| formula | space group | method | remark | result |
|---|---|---|---|---|
| Tl5FeCl8 | F-43m | r2SCAN+U+rVV10 | - | absolute local spin moment on Fe including SOC 3.88 Bohr magnetons |
| Pb2MnV2O8(OH) | P21/m | r2SCAN+U | - | molecular-field ordering temperature 108 K; Weiss temperature θW 108 K; energy width of the spin-wave spectrum 28 meV |
| TlScF4 | C2/c | r2SCAN shifted to the HSE06 gap | - | refractive index extrapolated to infinite wavelength 1.70; electronic contribution to the dielectric constant 2.89; RI at 589 nm 1.73; long-wavelength refractive-index anisotropy 0.022; Δn at 589 nm 0.023; Abbe number Vd 35 |
| Sc4Bi2AsSe | P2/m | r2SCAN meta-GGA | - | avg. Im ε_inter for λ from 800 to 2500 nm 11 |
| Y2Sn3 | P4/m | r2SCAN meta-GGA | - | real dielectric function ε1(633 nm) -4.1; dielectric loss factor ε″ at 633 nm wavelength 24 |
| chromium thiophosphate | P-1 | r2SCAN+rVV10 | - | energy offset ΔE to the next same-spin valence band 0.00 eV |
| YZrCo2 | P4/mmm | r2SCAN meta-GGA | - | total magnetic moment per atom 0.00 Bohr magnetons per atom |
| GeSeS | P21/c | r2SCAN+rVV10 | - | me* 0.66 m0 |
| K2PO2N | Cmcm | HSE06 hybrid DFT | - | theoretical minimum direct band gap 4.54 eV; theoretical E_gap with SO coupling 4.54 eV |
| Zr9W4B | P63/mmc | r2SCAN meta-GGA | - | interband imaginary permittivity ε″ at 3 eV 18; interband imaginary permittivity ε″ at 5 eV 10 |
| Ba6Y3Cu9O20 | Pmmm | r2SCAN meta-GGA | - | total magnetic moment per atom 0.00 Bohr magnetons per atom |
| K3CrS3 | C2/m | r2SCAN+rVV10 | - | number of 3p electrons per potassium atom in filled states 6.0; K 3p-band center vs. VBM (occupied states) -14.29 eV; number of 3d electrons per chromium atom in filled states 4.8; Cr 3d-band center vs. VBM (occupied states) -2.50 eV; number of 3p electrons per sulfur atom in filled states 5.1; S 3p-band center vs. VBM (occupied states) -2.72 eV |
| BaLaAuTe3 | Pnma | r2SCAN+rVV10 shifted to the HSE06 gap | - | index of refraction along a at a wavelength of 589 nm 3.53; refractive index along the b axis at 589 nm 3.60; n (E ∥ c, λ = 589 nm) 3.53 |
| Sr3PoSe2 | P-3m1 | r2SCAN+rVV10 | - | mean atomic volume 33.2 Å3/atom |
| Ni5O4(AsO4)2 | C2 | r2SCAN+U | - | magnetisation μ0M 0.12 T |
| K3Ce2TiSe6 | C2/m | r2SCAN+rVV10 shifted to the HSE06 gap | - | n (λ = 589 nm, E nearly ⊥ ab) 2.18; n (λ = 589 nm, E at 3° to a) 2.43; refractive index along the b axis at 589 nm 2.43 |
| C16H18N2O | P-1 | r2SCAN+rVV10 | - | average partial charge on carbon by Bader partitioning 0.16 e; average partial charge on hydrogen by Bader partitioning 0.07 e; average partial charge on oxygen by Bader partitioning -1.17 e; average partial charge on nitrogen by Bader partitioning -1.32 e |
| NiV2S4 | Fd-3m | r2SCAN meta-GGA | - | real dielectric function ε1(633 nm) 7.0; dielectric loss factor ε″ at 633 nm wavelength 8.8 |
| C14H14N2O2S | P-1 | r2SCAN+rVV10 | - | mean C Bader volume 9.9 Å^3; mean H Bader volume 6.2 Å^3; mean O Bader volume 15.7 Å^3; mean N Bader volume 12.7 Å^3; mean S Bader volume 26.1 Å^3 |
| MgRh7 | Fm-3m | r2SCAN meta-GGA | - | interband imaginary permittivity ε″ at 3 eV 13; interband imaginary permittivity ε″ at 5 eV 4.6 |
| TiZnInGa | Pmmm | r2SCAN meta-GGA | - | CIELAB lightness L* 79; a* (CIELAB colour) -2; b* (CIELAB color) 4; CIELAB chroma 5 |
| Mg3RhPt2 | P-3m1 | r2SCAN meta-GGA | - | average partial charge on magnesium by Bader partitioning 1.61 e; average partial charge on rhodium by Bader partitioning -1.27 e; average partial charge on platinum by Bader partitioning -1.79 e |
| Nb2Ir2GaSb | I-42d | r2SCAN meta-GGA | - | me* 0.31 m0 |
| Ca2Ni4InAs3 | P-4m2 | r2SCAN meta-GGA | - | energy width ΔE of the hyperbolic window 0.00 eV; avg. Im ε_inter for λ from 800 to 2500 nm 25 |
| Mg14ZnAl | Amm2 | r2SCAN meta-GGA | - | elastic shear modulus 22.8 GPa; Young's modulus of elasticity 58.0 GPa; ν 0.27; ρ 2.09 g cm⁻³; bulk modulus 42.5 GPa; universal anisotropy index A^U 0.10 |
| MgIrGa4 | Pmma | r2SCAN meta-GGA | - | principal EFG component Vzz at the Mg site -2.17 ×10²¹ V/m²; magnesium electric field gradient (EFG) asymmetry parameter 0.48; absolute value of the nuclear quadrupole coupling constant of magnesium 10.4 MHz; highest-frequency Mg NQR line 3.00 MHz |
| Cs2Rb2KCuSb2 | R-3m | r2SCAN+rVV10 | - | formation energy from the elements -0.48 eV/atom |
| BaRhPdSb2 | P4/nmm | r2SCAN meta-GGA | - | spectral reflectance R(λ) at 450 nm 27 %; spectral reflectance R(λ) at 550 nm 41 %; spectral reflectance R(λ) at 633 nm 50 %; spectral reflectance R(λ) at 650 nm 55 % |
| Ba2BeH6 | P-3m1 | r2SCAN meta-GGA | - | formation energy relative to the convex hull 97 meV atom⁻¹; crystal binding energy relative to isolated atoms 2.90 eV/atom; ρ 4.33 g cm⁻³ |
| Hf2Ni3Al9 | C2/c | r2SCAN meta-GGA | - | N(EF) 0.36 per eV per atom |
| Er2CdGe2 | P4/mbm | r2SCAN meta-GGA | metallic, and in good metals electrons carry most of the heat | electronic thermal conductivity κe at 300 K estimated using the Wiedemann-Franz law 20 W/(m K); B/G ratio 1.56; longitudinal wave speed cL 4.15 km s⁻¹; transverse sound velocity 2.44 km s⁻¹; average speed of sound 2.71 km s⁻¹; Debye temperature 289 K; glass limit of κ_lat 0.65 W/(m K) |
| Na2LiPbBr5 | Cmc21 | r2SCAN+rVV10 | - | mean Na Bader volume 10.6 Å^3; mean Li Bader volume 3.7 Å^3; mean Pb Bader volume 25.1 Å^3; mean Br Bader volume 41.7 Å^3 |